[a mean-field microkinetic model on RPBE//rev-vdW-DF2 (worse than guessing on published processes)] thermal ALD of TaSi2 on Si-terminated TaSi2(10-12) from Ta(CH3O)5, then SiH3N(CH3)2, doses: 10 Pa for 2 s then 100 Pa for 10 s, with 5 s purges (remark: this model missed its lab check; growth from the precursor alone may be false; the model has no sink for the precursor's carbon, so any that stays limits growth; saturation is unsure, as dense layers rebuild the surface; no growth of TaSi2, with solid Si3N4 favoured; that may be false, as this functional puts deposition too far uphill): net Si GPC at 100 °C = 0.00 atoms/nm², net Ta GPC at 100 °C = 0.00 atoms/nm²
[r2SCAN with a full core hole] amorphous In-Ga mixed oxide with a molar In-to-Ga ratio of 1:2, O atom (neighbours Ga at 1.85 Å (which has 4 O), Ga at 1.93 Å (5 O), Ga at 1.93 Å (5 O); 3.09 Å from the defect) at an O vacancy (charge 0; the missing O was bonded to 3 Ga; nearest metals Ga at 1.6 Å, Ga at 1.7 Å, Ga at 2.3 Å, Ga at 2.9 Å and Ga at 3.1 Å) (remark: such values missed their lab check; a learned potential made the glass): O K-edge NEXAFS onset shift referenced to the same atom without the defect = -0.49 eV, O K-edge XAS centroid shift vs. the same atom in the defect-free structure = 0.16 eV
[r2SCAN on r2SCAN+rVV10 geometries] clean Ta(110) surface, Cl atom (in Cl3Ta; bonded to Ta) of reacted TaCl5 (split into Cl3Ta (on Ta) and 2 × Cl (on Ta)), coverage 0.81 × 10¹⁴ cm⁻² (remark: other products may be lower): ground-state partial charge on Cl from Bader analysis = -0.61 e, Cl Bader charge (core-hole state, incl. hole charge) = -0.02 e, extra electrons in the adsorbate's Bader volumes with the core hole relative to the ground state (overestimate of charge transfer) = 0.84
[harmonic transition-state theory on optB88-vdW//rev-vdW-DF2] HCl* dissociation to Cl* + H* on Cl-precovered (9.1 nm⁻²) Si-terminated NbSi2(10-12), supercell area of 1.53 nm² (remark: the same calculation in rev-vdW-DF2 missed its lab check on clean surfaces' barriers; the surface itself rearranges; the layer rearranges into a higher form than its reference, and a lower one may exist; the layer rearranges into a lower form than its reference; the layer has a lower arrangement that the search missed; counts from the reactant's rearranged layer; the search may have missed a lower arrangement of the layer; may include a further rebuilding of the surface): log10 of the reverse rate coefficient in s⁻¹ per surface site at 300 °C, for unit coverages of the reacting species = -5.5
[PBEsol] wurtzite AlN co-doped with Ca (8.33% of cation sites) and Zr (8.33% of cation sites), (0001) film under -2% biaxial strain, one quasirandom Al40Ca4Zr4N48 supercell, lowest of the unconstrained polarization-reversal paths found, 48 f.u. reversed (remark: not checked against measurements): polarization reversal barrier = 76.3 meV per formula unit
[r2SCAN+rVV10] a free-standing (100) film of 8 cation layers cut from tetragonal (P42/nmc) Hf0.5Zr0.5O2, indexed on a 3.6 × 3.6 × 5.2 Å cell, Hf and Zr in alternate planes, with 1 HCl taken up on each face per 37 Å² cell (remark: not checked against measurements): mean cation–chlorine bond length for 1-fold coordinated surface chlorine = 2.41 Å, average atoms-in-molecules (AIM) charge per surface Cl atom bonded to 1 cation = -0.68 e, average metal–oxygen bond distance for surface O bonded to 3 cations = 2.09 Å, Bader partial charge averaged over surface oxygen atoms bridging 3 cations = -1.30 e, avg. M–OH bond length (surface OH, bound to 2 cations) = 2.21 Å, mean QTAIM charge of surface OH with 2 nearest-neighbour cations = -0.71 e
[DD-r2SCAN] wurtzite zinc monoxide (space group P6_3mc, hexagonal), H(i)-N(O), spin state with total moment 1 μB for defect charge +1 and 0 μB for defect charge 0, metastable form of the defect at charge +1 (remark: such values missed their lab check): vertical emission energy for radiative electron capture at charge state +1 = 1.17 eV, vertical photoionization energy for hole emission from charge state +1 = 2.18 eV
[r2SCAN+rVV10] SiO2 (amorphous, F coverage 4.1 nm⁻²), etch step (*O)3SiF + HF(g) + NH3(g) → (*O)2SiF2 + *OH + NH3(g) (HF breaking the Si-O back bond, with NH3 as the proton's relay), at the Si atom initially bonded to one F (1.56 Å) and three O (1.61, 1.62, 1.64 Å), 1.64 Å bond cleaved, 1.45 nm² surface cell (remark: not checked against measurements; one patch of a glass that a learned potential made; one site of one small amorphous model; the surface is metastable, as it has a lower form): co-adsorption energy of the two reactant molecules (negative if bound) = -1.41 eV, overall reaction energy (isolated reactants to isolated products) = -1.23 eV, energy of the separated products relative to the separated reactants for the best site found = -1.33 eV, reaction energy from separated reactants to adsorbed products = -2.07 eV, desorption energy of the gas-phase product = 0.84 eV
[r2SCAN] amorphous Ga-Zn mixed oxide with a molar Ga-to-Zn ratio of 1:5, O atom (bonded to 4 Zn; 2.77 Å from the defect) at interstitial H (charge -1; as a hydroxyl; nearest metals Zn at 2.2 Å, Zn at 2.4 Å, Zn at 2.4 Å, Zn at 2.4 Å and Zn at 2.8 Å) (remark: such values missed their lab check; a learned potential made the glass; it may ionize in a larger cell; metals trap two of the electrons, and in HSE06 such forms are almost never as stable as charge +1; includes a lasting rearrangement of the glass; the sign means little, as η is near 1): C_Q(¹⁷O) = 1.49 MHz, electric field gradient asymmetry parameter = 0.92
[PBEsol on HSE06 geometries] monoclinic HfO2(001) film on an amorphous SiO2 substrate, O vacancy (charge +2; 2.0 Å into the amorphous SiO2 from the interface; nearest its centre are O at 1.9 Å, O at 2.5 Å and Si at 2.6 Å) in a stack (remark: atoms' shifts narrowly missed their lab check; one small model of the interface; atoms move off their sites): initial-state contribution to the defect-induced O 1s binding-energy shift of an atom 1.9 Å from the defect's center = 0.56 eV, initial-state contribution to the defect-induced O 1s binding-energy shift of an atom 2.5 Å from the defect's center = 1.79 eV, initial-state contribution to the defect-induced Si 2p binding-energy shift of an atom 2.6 Å from the defect's center = 0.84 eV, initial-state O 1s BE shift due to the defect for the atom with the lower of 2 distinct values 3.0 Å from its center = 0.11 eV, defect-induced initial-state O 1s binding-energy shift for one atom 3.0 Å from the defect center (higher-valued of 2 site types at that distance) = 1.28 eV, initial-state contribution to the defect-induced O 1s binding-energy shift of an atom 3.1 Å from the defect's center = 1.50 eV
[rev-vdW-DF2] the reaction NiCl2* → NiCl* + Cl* on Ni-terminated δ-Ni2Si(100) (axes b < a < c) precovered with 9.6 O per nm², 1.05 nm² cell (remark: this method missed its lab check on clean surfaces' barriers; the layer has a lower arrangement that the search missed; the barrier may be too high, as the path starts above the reactants' lowest state; the surface itself rearranges; the layer rearranges into a higher form than its reference, and a lower one may exist; may include a further rebuilding of the surface; the saddle is mainly another motion than the bond's breaking): transition-state level on the energy profile, with the gas-phase reactant as zero = -3.00 eV, change in transition-state energy from the clean surface, with both energies relative to the gas = 0.67 eV
[r2SCAN ΔSCF on r2SCAN+rVV10 geometries] bare Mo(110), surface Mo atom (bonded to 10 Mo, and to O of the adsorbate; 0.1 Å above the adsorbate-free surface's top heavy atom; one of 3 alike) beside intact adsorbed Hf(OiPr)4, coverage 0.65 per nm² (remark: its lab check passed, but had no case like this): Mo 3d5/2 binding energy (referenced to the Fermi level, calibrated to one measured line) = 227.91 eV, Mo 3d5/2 binding energy shift relative to the substrate peak = 0.01 eV, Mo 3d5/2 CLS in the initial-state approximation, relative to the substrate peak = 0.18 eV, relaxation contribution to the Mo 3d5/2 chemical shift with respect to the substrate peak = -0.17 eV
[r2SCAN+rVV10] Y2Si2O7 (amorphous), reaction Si-O + NH3 → Si-NH2 + H-O of one molecule with one Si-O bond, one 1.61 Å bond selected for a low-lying TS, attacked Si [4 O], leaving O [1 Si, 2 Y], angles 88°, 141° to the bond, product (remark: a learned potential made the glass; other bonds change too; the attacked bond doesn't fully break): net charge on the attacked Si by Bader partitioning = 3.20 e, atoms-in-molecules (AIM) net charge of the leaving oxygen = -1.45 e, Bader charge of the molecule-derived N = -1.55 e, transferred-H Bader charge = 0.65 e
[HSE06-D3(BJ)//r2SCAN+rVV10] (111) face of silicon with all top-layer atoms singly terminated by CH3, etch step (*Si)3Si(CH3) + HCl(g) → (*Si)3SiCl + CH4(g) (HCl replacing CH3), cell area 1.15 nm² (remark: its k-points omit Γ, so the gap may be too wide): calculated Eg of the thin slab before reaction, surface states included = 1.81 eV, pre-reaction highest occupied energy level of the slab with respect to vacuum = -4.37 eV, E_LUMO (slab, before reaction, vs. vacuum) = -2.56 eV, calculated electronic gap of the thin slab model at the TS geometry, counting surface states = 1.53 eV, calculated post-step slab gap (thin slab, incl. surface states, free of gaseous products) = 1.81 eV, E_HOMO of the reacted slab (E_vac = 0, any gas product removed) = -4.66 eV
[LDA] a bilayer of MoSSe (S-Mo-Se from the bottom) on MoSSe (Se-Mo-S from the bottom) sliding from AbA BcB to AbA CaC stacking, at +2% biaxial strain, sites lettered from the bottom, anions in capitals (remark: not checked against measurements; the LDA lacks long-range dispersion): energy per unit area required to separate the layers = 13.78 meV/Å^2
[HISS] O-deficient site (V_O) with added H close to the a-ZrO2/a-Al2O3 interface, at a depth of 0.1 Å in amorphous Al2O3 from interface 1 (remark: one site in one model; the glass itself may hold the carrier; the same calculation in HSE06 missed its lab check): defect level (0/-1) above EV of a-ZrO2 = 5.38 eV